Computed values

r2SCAN+rVV10 run on polar orthorhombic (Pca21) ZrO2 with La on 6.25% of the cation sites, Ti on 3.12% of the cation sites and compensating vacancies on 1.56% of the O sites, stress-free, one quasi-random Zr29La2TiO63 cell, uniform polarization reversal with the polar and spacer layers swapping roles (remark: this method missed its lab check; real films switch at far lower fields) finished: forward intrinsic coercive field (maximum-slope estimate from the switching path) = 7.1 MV/cm, homogeneous-switching coercive field from the path's steepest slope, backward = 7.3 MV/cm
r2SCAN with HSE06 band edges run on tritantalum pentanitride (#63), Mo dopant on a Ta site, 8f position, CN = 6 (N), average neighbour distance 2.09 Å (remark: a charge may not be stable; such peaks were too low in GaN) finished: photoluminescence peak energy for radiative recombination of a valence-band hole with the defect in charge state 0 = 1.31 eV